First-principles data

When NiAuIn (P6_3/mmc, No. 194) (constrained to the NiCoIn lattice) is calculated with GGA-PBE, the electronic DOS in a window of about ±0.2 eV centered on the Fermi energy is 0.428 states/eV per atom and the highest spin moment of any atom is 0.000 μB.
When TaNbCo6 (P-6m2, No. 187) (uniaxially strained by +1.5% along [11-20], zero transverse strain) is calculated with GGA-PBE, the electronic DOS in a window of about ±0.2 eV centered on the Fermi energy is 1.018 states/eV per atom, the energy difference ΔE with respect to the unstrained lattice is 3.133 meV/atom and the σ_uniaxial (tensile > 0) is 5.718 GPa.
We ran LDA on TiReS4 (P-6m2, No. 187) (under an applied pressure of 2 GPa) and found that its electronic DOS in a window of about ±0.2 eV centered on the Fermi energy is 0.766 states/eV per atom and its highest spin moment of any atom is 0.000 μB.
We ran LAK on Mn4AuZn3 (P4/mmm, No. 123) (+1% [100] uniaxial strain) and found that its electronic DOS in a window of about ±0.2 eV centered on the Fermi energy is 0.402 states/eV per atom, its spin polarisation near the Fermi level is -30.61 % and its highest spin moment of any atom is 4.034 μB.
We ran GGA-PBE on PbSiGe2 (R3m) (on the lattice of SnSiGe2) and found that its electronic DOS in a window of about ±0.2 eV centered on the Fermi energy is 0.134 states/eV per atom.
We ran PBE+D3(BJ) on ZnSiAsSb (R3m) (-0.5% biaxial strain in the (0001) plane) and found that its electronic DOS in a window of about ±0.2 eV centered on the Fermi energy is 0.339 states/eV per atom and its average electron speed at the Fermi level is 4.404 10⁵ m/s.
When CoNiO3 (R-3) (-4.5% biaxial strain in the (0001) plane, other dimensions held) is calculated with GGA-PBEsol, the electronic DOS in a window of about ±0.2 eV centered on the Fermi energy is 0.423 states/eV per atom, the spin polarisation near the Fermi level is 73.14 %, the highest spin moment of any atom is 0.680 μB and the half-trace of the in-plane stress tensor (compression negative) is -33.87 GPa.
When Sn2ZnTe3 (P-3m1) is calculated with GGA-PBE (remark: doubtful), the electronic DOS in a window of about ±0.2 eV centered on the Fermi energy is 0.206 states/eV per atom.
When Si5C3Ge2 (R3m, No. 160) (+1% (0001) biaxial strain, out-of-plane dimension fixed) is calculated with LDA, the electronic DOS in a window of about ±0.2 eV centered on the Fermi energy is 0.224 states/eV per atom.
We ran r²SCAN+D3(BJ) on Hf2ZrSe4Te2 (P3m1, No. 156) (+2% (0001) biaxial strain, out-of-plane dimension fixed) and found that its electronic DOS in a window of about ±0.2 eV centered on the Fermi energy is 0.180 states/eV per atom, its energy difference ΔE with respect to the unstrained lattice is 6.970 meV/atom and its half-trace of the in-plane stress tensor (compression negative) is 2.151 GPa.
We ran GGA-PBEsol on IrNiGeSi (Pmc2_1, No. 26) (-1% [010] uniaxial strain) and found that its electronic DOS in a window of about ±0.2 eV centered on the Fermi energy is 0.336 states/eV per atom, its energy difference ΔE with respect to the unstrained lattice is 0.573 meV/atom and its σ_uniaxial (tensile > 0) is -1.428 GPa.
When VGe2Sb (R3m, No. 160) is calculated with revTPSS, the electronic DOS in a window of about ±0.2 eV centered on the Fermi energy is 0.746 states/eV per atom and the average electron speed at the Fermi level is 2.555 10⁵ m/s.